Calculated properties

Crystal & Space group & Case & Theory & Remark & Result \\
\hline
amorphous In-Ga-Zn oxide (In:Ga:Zn = 3:1:2) & - & O atom (neighbours Ga at 1.86 Å (which has 4 O), Ga at 1.89 Å (4 O), Ga at 1.98 Å (3 O); 3.29 Å from the defect) at an O vacancy (charge 0; the missing O was bonded to 2 In, 1 Ga and 1 Zn; nearest metals In at 1.7 Å, Ga at 1.8 Å, In at 2.7 Å, Zn at 2.7 Å and Ga at 3.6 Å), 1 eV broadening, energy scale calibrated to ZnO's measured peak & LAK with a full core hole on r²SCAN geometries & not checked against measurements; a learned potential made the glass & O K-edge absorption cross section at the 1st of 3 peaks 1.22 Mb; O K-edge XANES peak height (absolute cross section, 2nd of 3 peaks) 0.73 Mb; O K-edge XANES intensity at the top of peak 3 of 3 (as a cross section) 0.34 Mb \\
bare hexagonal-structure La$_{2}$O$_{3}$(0001) slab & - & band of the Si-O stretch of O bonded to three La and Si (mixed with the rock of CH3 bonded to Si; skeletal bend at La bonded to six O; the lower in wavenumber of 2 such; one mode per cell) at the reacting site after the step SiMe3(NMe2) → SiMe3* + NMe2*, simulation cell of 1.2 nm² & GGA-PBEsol & not checked against measurements; the product may have lower forms & infrared intensity per cell for polarization perpendicular to the surface 2.0 km/mol \\
O vacancy with added H near the interface of nitrided SiO2 on the polar faces of 4H-SiC & - & 0.6 Å deep in nitrided amorphous SiO$_{2}$, counted from interface 2 (C face (000-1) of 4H-SiC) & r²SCAN & one site in one model; the passivant doesn't stay bonded at the defect; this method missed its lab check & d(N-H), q = +1 1.032 angstrom; harmonic N–H stretching wavenumber in charge state +1 3309 1/cm; anharmonic ν(N-H), q = +1 3156 1/cm; N-D stretch frequency in the harmonic approximation, charge state +1 2418 1/cm; anharmonic N-D stretch wavenumber at charge state +1 2336 1/cm \\
adsorbate-free (100) surface of Si$_{0.5}$Ge$_{0.5}$ with p(2×2)-ordered tilted dimers & - & F atom (in F3S; bonded to S; F-S 1.60 Å) of reacted SF6 (split into F3S (on Ge), F (on Ge) and 2 × F (on Si)), 0.82 nm⁻² coverage & PBEsol ΔSCF on r²SCAN+rVV10 geometries & not checked against measurements; one random arrangement of the alloy; other products may be lower; less sure, as electrons probably drifted into a level that the hole pulls down & E$_{B}$(F 1s) − E$_{B}$(F 1s, F bonded to S in SF$_{6}$ gas) -3.88 eV \\
clean (0001)-oriented α-Al$_{2}$O$_{3}$ surface & - & surface O atom (bonded to 2 Al, and to W of the adsorbate; 0.2 Å above the adsorbate-free surface's top heavy atom) beside reacted WOCl4 (split into Cl2OW (on Al and O) and 2 × Cl (on Al)), 0.73 nm⁻² coverage & r²SCAN on r²SCAN+rVV10 geometries & other products may be lower & initial-state Bader charge of O (no core hole) -1.50 e; Q$_{Bader}$ of O (final state, incl. core-hole charge) -0.91 e \\
transition state for diffusion of N into the stepped Rh(211) surface & - & adsorbed N at 9.9 nm⁻² (7/cell), least-bound atom only, rest left on the surface, connecting its best site in the top 2.15 Å with its best site 2.15–4.3 Å into the slab & rev-vdW-DF2 & a whole plane shifted sideways, so it may depend on the slab's size & maximum host-atom displacement induced by all N atoms in the cell 1.01 angstrom; substrate deformation energy per supercell caused by all its N atoms 5.40 eV \\
bare Ir(111) & - & surface Ir atom (bonded to 9 Ir, and to C and Ni of the adsorbate; 0.2 Å above the adsorbate-free surface's top heavy atom; one of 2 alike) beside the adsorbed product of the step Ni(CO)4 → Ni(CO)3* + CO*, coverage 0.98 per nm² & r²SCAN on r²SCAN+rVV10 geometries & the product may have lower forms & initial-state Bader charge of Ir (no core hole) 0.04 e; Q$_{Bader}$ of Ir (final state, incl. core-hole charge) -0.12 e \\
(001)-oriented SnF$_{4}$ surface & - & reaction Sn* + 4 F* + CH3CN(g) → Sn vacancy + SnF4(CH3CN)(g) at a top Sn atom (originally bonded to 6 F), cell area 1.65 nm² & HSE06-D3(BJ)//r²SCAN+rVV10 & not checked against measurements & total reaction energy per atom removed 3.26 eV \\
Si(110) slab with H atoms on the remaining surface sites & - & band of the Ge-Si stretch of SiH3 bonded to Ge (one mode per cell) at the reacting site before the step SiH3* → SiH* + H2(g) (at two bonded surface atoms (Ge-SiH3 and Ge-H)), simulation cell of 1.3 nm² & GGA-PBEsol & - & harmonic vibrational frequency 335 1/cm \\
bare bixbyite In2O3(111) & - & band of the Hf-Cl stretch of Cl bonded to Hf (the lower in wavenumber of 2 such; one mode per cell) at the reacting site after the step HfCl4 → HfCl3* + Cl*, 1.8 nm² cell & GGA-PBEsol & such values missed their lab check in r2SCAN+rVV10; the product may have lower forms & harmonic vibrational frequency 341 1/cm \\
α-cristobalite SiO$_{2}$ (101) with silanol number α$_{OH}$ = 4.9 nm⁻² (single silanols) & - & O atom (in C8H24N4O3Ta; bonded to C, O and Ta) of the adsorbed product of the step O-Ta(NMe2)4* + O3 → O-Ta(NMe2)3(NMeCH2-OOOH)* (earlier: Ta(NMe2)5 binds at O-H and loses NMe2 as HNMe2), 0.61 nm⁻² coverage & r²SCAN ΔSCF on r²SCAN+rVV10 geometries & not checked against measurements; the product may have lower forms & initial-state part of the O 1s XPS chemical shift relative to oxygen bonded to one neighboring oxygen in O$_{3}$ vapor -0.67 eV \\
reaction Al(CH3CH(CH2)CH3)3* → Al(CH3CH(CH2)CH3)2* + CH3CH(CH2)CH3* on Al-terminated θ-CuAl2(001) precovered with 1.6 dmap per nm² & - & 1.83 nm² cell, dmap: 1-dimethylamino-2-propoxide & harmonic transition-state theory on r²SCAN+rVV10//rev-vdW-DF2 & the same calculation in rev-vdW-DF2 missed its lab check on clean surfaces' barriers; the surface itself rearranges; the layer rearranges into a higher form than its reference, and a lower one may exist; may be too fast, as any rise to the separated fragments isn't counted & log10 of the unblocked reaction probability per gas-surface encounter at 300 °C (no blocking by the layer) -3.1 \\
hydroxylated monoclinic HfO2(-111), with 2.3 terminal OH and 2.3 bridging OH per nm² & - & S atom (bonded to C, and to Hf of the surface) of intact adsorbed COS, coverage 0.76 per nm² & r²SCAN ΔSCF on r²SCAN+rVV10 geometries & its lab check passed, but had no case like this; at best metastable, as a reacted form is lower & BE(S 2p3/2) relative to E$_{vac}$ of the surface prior to adsorption (single-line experimental calibration) 167.21 eV \\
the reaction Al(CH3)I2* → Al(CH3)I* + I* on Al/Cu-terminated η2-CuAl(001) (axes b < c < a) & - & - & rev-vdW-DF2 & the saddle has no imaginary mode on a rigid slab & Al-I bond length in the transition state (breaking bond) 4.34 angstrom; total net Bader charge of the adsorbed species in the TS geometry -0.54 e; zero-point energy correction to the forward activation energy -0.01 eV \\
amorphous ternary oxide containing indium and zinc in a mole ratio of 1 to 2 & - & H on metal at an O vacancy holding two H (charge +2) & HSE06 on r²SCAN geometries & such values missed their lab check, which had only other elements; a learned potential made the glass & average absolute value of C_Q(²H) across 7 sites 0.047 MHz; ²H quadrupole coupling e²qQ/h (C_Q), smallest magnitude among 7 sites 0.033 MHz; upper end of the range of ²H C_Q magnitudes at 7 sites 0.060 MHz; 1σ scatter of absolute ²H C_Q values over 7 sites 0.009 MHz \\
one O atom on suspended graphene with a hexavacancy whose 6 rim carbons are each passivated by one F & - & at its landing site & r²SCAN+rVV10 & - & wavenumber of the guest's highest vibration in the harmonic approximation (sheet immobilised) 754 1/cm; harmonic wavenumber ν̃ of the 2nd highest guest mode (rigid membrane) 488 1/cm; 3rd largest harmonic wavenumber from the guest-only partial Hessian (sheet fixed) 407 1/cm \\
amorphous InGaZnO4 with 6.9 OH per nm² & - & N atom (in C5H14NOSn; bonded to 2 C and Sn, and to Ga of the surface) of the adsorbed product of the step O-Sn(iPr)(NMe2)2* + H2O → O-Sn(iPr)(NMe2)(OH)* + HNMe2 (earlier: Sn(iPr)(NMe2)3 binds at O-H and loses NMe2 as HNMe2), coverage 0.86 per nm² & r²SCAN ΔSCF on r²SCAN+rVV10 geometries & not checked against measurements; one small patch, and a learned potential made the glass; the surface is metastable, as it has a lower form; the product may have lower forms & core-level N 1s binding-energy shift (relative to N bonded to 2 C and Sn in gaseous Sn(iPr)(NMe2)3) 0.59 eV; initial-state part of the N 1s shift (relative to N bonded to 2 C and Sn in gaseous Sn(iPr)(NMe2)3) 1.58 eV; final-state (screening) part of the N 1s shift (relative to N bonded to 2 C and Sn in gaseous Sn(iPr)(NMe2)3) -0.99 eV \\
aluminium arsenide (AlAs) & F-43m & recoiling As atom, primary knock-on atom with 4 bonds to Al, initial velocity along [-0.08 -1 -0.75], 33° from head-on with a bonded neighbor, aimed 0.6 Å wide of the As atom 4.0 Å ahead, 144-atom system at 0 K & r²SCAN molecular dynamics & - & greatest distance of the primary recoil atom from its original site for an initial kinetic energy of 51.4 eV 6.04 angstrom \\
amorphous In$_{3}$GaZn$_{2}$O$_{8}$ capped with amorphous Al$_{2}$O$_{3}$ & - & Al atom (bonded to 5 O at 1.79 to 1.94 Å; 2.3 Å from the defect's centre; 5.5 Å into the amorphous Al2O3 from the other interface) at an O vacancy (charge 0; 4.2 Å into the amorphous Al2O3 from the interface) in a stack & HSE & one small model of the interface & ground-state intrinsic atomic orbital (IAO) charge on the aluminum atom 1.25 e \\
a-In–Ga–Zn–O with cation ratio In:Ga:Zn = 5:1:3 & - & In atom (bonded to 6 O; 3.82 Å from the defect) at an O vacancy with one H 2.5 Å away (charge -1; as H on metal; the missing O was bonded to 3 In and 1 Zn; the metals nearest to the vacant site are In at 1.6 Å, In at 1.8 Å, Zn at 2.7 Å, In at 2.7 Å and In at 3.3 Å) & r²SCAN & not checked against measurements; a learned potential made the glass; metals trap two of the electrons, and in HSE06 such forms are almost never as stable as charge +1; without the cell's charged background, about 0.2 eV higher per unit of positive charge; with the core hole its sign may differ & initial-state contribution to the In 1s binding energy shift from the average over In atoms in the defect-free film 0.15 eV; initial-state In 1s core-level binding energy shift relative to the same atom in the defect-free structure -0.03 eV \\
α-quartz germanium(IV) oxide & - & palladium interstitial defect ($\mathrm{Pd_{i}}$) & DD-RSH-CAM & a lower state may be missing; the carriers may be the host's own; a charge may not be stable; a further charge may be stable; this method missed its lab check & highest stable charge state 4 e \\
Ga at the [1-210](10-11) STGB in hcp Ru (tilt axis [1-210], boundary plane (10-11)) & - & Ru substitutional site, 2.3 Å off the boundary plane, 1 solute/0.66 nm² & r²SCAN & this method missed its lab check & energy of the segregated solute minus that of the solute on a substitutional site in bulk Ru -0.18 eV \\
a-In–Ga–Zn–O with cation ratio In:Ga:Zn = 3:2:1 & - & Ga atom (bonded to 5 O at 1.87 to 2.21 Å), no defects, quench #4 & r²SCAN with semicore states & such values missed their lab check; a learned potential made the glass & ⁷¹Ga quadrupolar coupling constant C_Q 19.1 MHz \\
alpha-beryllium monoxide & - & hydrogen interstitial defect paired with boron substituting for beryllium ($\mathrm{H_{i}}$–$\mathrm{B_{Be}}$), charge 0, Cs symmetry, atom: the defect's B, with 1 H and 3 O as neighbours & r²SCAN & - & largest eigenvalue of the on-site force-constant matrix (all other atoms held fixed) 42.0 eV/Å²; middle eigenvalue of the on-site force-constant matrix with all other atoms held fixed 28.1 eV/Å²; on-site IFC (softest axis, other atoms fixed) 26.9 eV/Å² \\